Computed values

MnFe3Co2SnSi (P-4m2) was studied in PET-OMat-S (machine-learned potential), where its enthalpy of mixing ΔH_mix from the P4̄m2 end members Mn₄Co₂SnSi and Fe₄Co₂SnSi equals -1.883 meV per atom.